HfRhPtZn in F-43m by DFT (r2SCAN) -> reflectance (λ = 450 nm) 42 %, reflectance (λ = 550 nm) 33 %, reflectance (λ = 633 nm) 46 %, reflectance (λ = 650 nm) 49 %